At the DFT (PBEsol) level, the band of the O-H stretch of hydrogen-bonded OH bonded to Si (one mode per cell) at the reacting site after the step O-SiMe3* + HfCl4 → O-HfCl3* + SiMe3Cl (earlier: SiMe3(NMe2) binds at O-H and loses NMe2 as HNMe2) on α-cristobalite SiO2(101) with 4.9 single silanols per nm² (1.6 nm² cell) (remark: the product may have lower forms) shows a mean length of the stretching bonds of 0.985 Å.
At the rev-vdW-DF2 level, the band of the C-H stretch of CH3 bonded to N (the highest in wavenumber of 3 such; one mode per cell) at the reacting site after the step SiMe3(NMe2) → SiMe3* + NMe2* on adsorbate-free hexagonal La₂O₃(0001) (computational cell 1.2 nm² in area) (remark: the product may have lower forms) shows a mean length of the stretching bonds of 1.109 Å.
At the rev-vdW-DF2 level, the band of the O-H stretch of hydrogen-bonded OH bonded to two Hf (the higher in wavenumber of 2 such; one mode per cell) at the reacting site after the step N-H* + HfCl4 → N-HfCl3* + HCl on aminated monoclinic HfO₂(001) with 3.8 bridging NH₂ and 3.8 bridging OH per square nanometre (computational cell 1.1 nm² in area) (remark: the product may have lower forms) shows a mean length of the stretching bonds of 1.020 Å.
At the r²SCAN+rVV10 level, the band of the O-H stretch of hydrogen-bonded OH bonded to two Al (the higher in wavenumber of 2 such; one mode per cell) at the reacting site before the step O-H* + O-Hf(OH)3* → (O)2Hf(OH)2* + H2O (earlier: HfCl4 binds at O-H and loses Cl as HCl, then H2O replaces the grafted group's Cl with OH, releasing HCl (three times)) on hydroxylated alpha-Al₂O₃ (0001) carrying 15.3 × 10¹⁴ bridging OH/cm² (computational cell 1.4 nm² in area) shows a mean length of the stretching bonds of 0.967 Å, a Cartesian force constant between the bond's two atoms (along the bond) of 46.7 eV/Å² and a hydrogen-bond length from H to O of 2.03 Å.
According to DFT (PBEsol), the band of the N-C stretch of CH3 bonded to N (mixed with the C-C stretch of CH3 bonded to C; the lower in wavenumber of 2 such; 3 modes per cell) at the reacting site after the step Ge-H* + Hf(NEtMe)4 → Ge-Hf(NEtMe)3* + HNEtMe on Ge(100)-(2×1), with one H on each dimer atom (1.3 nm² cell) (remark: the product may have lower forms) has a mean length of the stretching bonds of 1.449 Å.
At the r²SCAN+rVV10 level, the band of the symmetric Ir-N stretch of N bonded to two C and two Ir (mixed with the skeletal bend at Si bonded to three C and Ir; one mode per cell) at the reacting site before the step SiMe3* → SiMe2* + Me* (earlier: SiMe3(NMe2) dissociates at its bond to NMe2) on adsorbate-free Ir(111) (computational cell 1.0 nm² in area) shows a mean length of the stretching bonds of 2.128 Å, a Cartesian force constant between the bond's two atoms (along the bond) of 5.2 eV/Å² and a share of the named motion in the band of 26 %.
At the rev-vdW-DF2 level, the band of the Si-H stretch of SiH bonded to three Si (the higher in wavenumber of 2 such; one mode per cell) at the reacting site after the step H2O(g) → OH* + H* (at two bonded surface atoms (bare Si and bare Si)) on Si(110) surface with all other sites capped by H (computational cell 1.3 nm² in area) (remark: the product may have lower forms) shows a mean length of the stretching bonds of 1.508 Å.
According to rev-vdW-DF2, the band of the N-C stretch of C bonded to two C and N (mixed with the C-C stretch of CH bonded to two C; one mode per cell) at the reacting site after the step aniline → NHPh* + H* (aniline dissociates at a bond to H) on adsorbate-free Cu(111) (computational cell 0.9 nm² in area) (remark: the product may have lower forms) has a mean length of the stretching bonds of 1.415 Å.
At the r²SCAN+rVV10 level, the band of the antisymmetric Ga-C stretch of CH3 bonded to Ga (one mode per cell) at the reacting site after the step GaMe3 → GaMe2* + Me* on adsorbate-free Ru(0001) (computational cell 1.0 nm² in area) (remark: the product may have lower forms) shows a mean length of the stretching bonds of 1.990 Å and a Cartesian force constant between the bond's two atoms (along the bond) of 9.2 eV/Å².
At the rev-vdW-DF2 level, the band of the C-H stretch of CH bonded to two C and Ru (5 modes per cell) at the reacting site after the step RuCp2 → Ru(C5H5)* + C5H5* on bare Mo(110) (1.1 nm² cell) (remark: the product may have lower forms) shows a mean length of the stretching bonds of 1.089 Å.
At the rev-vdW-DF2 level, the band of the symmetric Si-Cl stretch of Cl bonded to Si (mixed with the skeletal bend at Si bonded to Cl, two O and Si; one mode per cell) at the reacting site after the step O-H* + O-Si(SiCl3)Cl2* → (O)2Si(SiCl3)Cl* + HCl (earlier: Si2Cl6 binds at O-H and loses Cl as HCl; SiCl3 = trichlorosilyl) on amorphous InGaZnO₄ with a surface OH density of 6.9 nm⁻² (computational cell 1.2 nm² in area) (remark: one small patch, and a learned potential made the glass; the product may have lower forms) shows a mean length of the stretching bonds of 2.063 Å.
At the DFT (PBEsol) level, the band of the Hf-N stretch of N bonded to two C and Hf (mixed with the skeletal bend at N bonded to two C and Hf; one mode per cell) at the reacting site after the step N-Hf(NH2)(NMe2)2* + NH3 → N-Hf(NH2)2(NMe2)* + HNMe2 (earlier: Hf(NMe2)4 binds at N-H and loses NMe2 as HNMe2, then NH3 replaces the grafted group's NMe2 with NH2, releasing HNMe2) on β-Si₃N₄(0001) with NH₂ and NH coverages of 6.0 and 6.0 nm⁻² (computational cell 1.5 nm² in area) (remark: another conformer than in r2SCAN+rVV10; the product may have lower forms) shows a mean length of the stretching bonds of 2.052 Å.
At the DFT (PBEsol) level, the band of the symmetric Hf-Cl stretch of Cl bonded to Hf (mixed with the antisymmetric In-O stretch of OH bonded to three In; one mode per cell) at the reacting site after the step O-H* + HfCl4 → O-HfCl3* + HCl on hydroxyl-bearing (111) face of In₂O₃ (bixbyite structure) with 3.4 OH per nm² in bridging sites (computational cell 1.8 nm² in area) (remark: the product may have lower forms) shows a mean length of the stretching bonds of 2.405 Å.
At the rev-vdW-DF2 level, the band of the symmetric N-C stretch of CH3 bonded to N (one mode per cell) at the reacting site after the step SiMe3(NMe2) → SiMe3* + NMe2* on bare InP(110) (computational cell 1.5 nm² in area) (remark: the product may have lower forms) shows a mean length of the stretching bonds of 1.449 Å.